We ran RPBE ΔSCF on r²SCAN+rVV10 geometries on a surface Ti atom (bonded to 5 N, and to C of the adsorbate; 0.1 Å above the adsorbate-free surface's top heavy atom) beside the adsorbed product of the step AlMe3 → AlMe2* + Me* on clean TiN(100) surface (adsorbed at a surface density of 0.86 × 10¹⁴ per cm²) (remark: its lab check passed, but had no case like this; the program warned about the relaxation's electronic state; the product may have lower forms) and found that its XPS chemical shift of Ti 2p3/2 from the substrate component is 0.28 eV.